DFT results

the reaction CH4* → CH3* + H* on Si-terminated IrSi(011) (axes b < a < c) by optB88-vdW//rev-vdW-DF2 (remark: the same calculation in rev-vdW-DF2 missed its lab check) → forward activation barrier from the adsorbed reactant 1.22 eV, E_TS − E(gas-phase reactant) 1.03 eV
the reaction cyclo[CH(O)CHCHCHCHCH]* → cyclo[CCHCH(O)CHCHCH]* + H* on Ir(211) by optB88-vdW//rev-vdW-DF2 (remark: the same calculation in rev-vdW-DF2 missed its lab check) → forward activation barrier from the adsorbed reactant 0.87 eV
decomposition of surface-bound cyclo[C(C(CH2)(CH3))CHCHC(CH3)CHCH] to adsorbed cyclo[C(C(CH2)2)CHCHC(CH3)CHCH] and adsorbed H over Ru(10-15) by r2SCAN+rVV10//rev-vdW-DF2 (remark: the same calculation in rev-vdW-DF2 missed its lab check) → forward activation barrier from the adsorbed reactant 0.37 eV, E_TS − E(gas-phase reactant) -4.19 eV
dissociation of adsorbed AlH(N(CH3)3) into adsorbed AlH and adsorbed N(CH3)3 on Pt(111) by r2SCAN+rVV10//rev-vdW-DF2 (remark: the same calculation in rev-vdW-DF2 missed its lab check; a pose with a barely broken bond is lower) → forward activation barrier from the adsorbed reactant 0.78 eV
CH3CHCH(a) → CH3CCH(a) + H(a) on the Ni(111) facet by rev-vdW-DF2 (remark: this method missed its lab check) → forward activation barrier from the adsorbed reactant 0.28 eV
H loss from CH3CH2CH3* to give CH3CH2CH2* and H* on the Si-terminated (210) facet of TiSi (axis convention b < c < a) by rev-vdW-DF2 (remark: this method missed its lab check) → forward activation barrier from the adsorbed reactant 1.05 eV, E_TS − E(gas-phase reactant) 0.61 eV
SiCl2N(CH3)2(a) → N(CH3)2(a) + SiCl2(a) at the Si-terminated NiSi2(111) surface by rev-vdW-DF2 (remark: this method missed its lab check) → forward activation barrier from the adsorbed reactant 0.46 eV
the reaction BH2F* → BHF* + H* on Mo(321) by optB88-vdW//rev-vdW-DF2 (remark: the same calculation in rev-vdW-DF2 missed its lab check) → forward activation barrier from the adsorbed reactant 0.15 eV, E_TS − E(gas-phase reactant) -1.72 eV
reaction Al(acac)(CH3)* → Al(CH3)* + acac* on Rh(211), acac: acetylacetonate by rev-vdW-DF2 (remark: this method missed its lab check; DFT didn't follow the whole path) → forward activation barrier from the adsorbed reactant 1.24 eV
SiCl2CH3* → CH3* + SiCl2* step on the Si-terminated PtSi(011) surface, indexed with b < a < c by optB88-vdW//rev-vdW-DF2 (remark: the same calculation in rev-vdW-DF2 missed its lab check) → forward activation barrier from the adsorbed reactant 1.46 eV
the reaction (Cp)* → CHCHCHCHCH* on Al-terminated θ-CuAl2(001) by rev-vdW-DF2 (remark: this method missed its lab check) → forward activation barrier from the adsorbed reactant 1.49 eV
surface reaction CoF* ⟶ Co* + F* on the Co/Si-terminated CoSi(100) slab by optB88-vdW//rev-vdW-DF2 (remark: the same calculation in rev-vdW-DF2 missed its lab check; the saddle has no imaginary mode on a rigid slab) → forward activation barrier from the adsorbed reactant 0.41 eV
splitting of surface-bound SiClI2 into surface-bound SiClI and one iodine adatom on the silicon/titanium-terminated (131) face of C54 TiSi2 (a-axis shortest, c-axis longest) by rev-vdW-DF2 (remark: this method missed its lab check) → forward activation barrier from the adsorbed reactant 0.03 eV
the reaction Co(CO)3(NO)* → Co(CO)3* + NO* on Si-terminated CoSi2(111) precovered with 3.6 CO per nm², 1.12 nm² cell by optB88-vdW//rev-vdW-DF2 (remark: the same calculation in rev-vdW-DF2 missed its lab check on clean surfaces' barriers; the path may rise further; only an estimate, as no saddle converged) → forward activation barrier from the adsorbed reactant 0.77 eV, E_TS − E(gas-phase reactant) 0.15 eV
reaction Ni(dmap)2* → Ni(dmap)* + dmap* on Ni/Si-terminated NiSi(111), dmap: 1-dimethylamino-2-propoxide by optB88-vdW//rev-vdW-DF2 (remark: the same calculation in rev-vdW-DF2 missed its lab check; the surface itself rearranges; DFT didn't follow the whole path) → forward activation barrier from the adsorbed reactant 0.23 eV, E_TS − E(gas-phase reactant) -2.56 eV
Al(C2H5)3I(a) → Al(C2H5)2I(a) + C2H5(a) at the Al-terminated Al3Ta(110) surface by RPBE//rev-vdW-DF2 (remark: the saddle is mainly another motion than the bond's breaking) → forward activation barrier from the adsorbed reactant 0.48 eV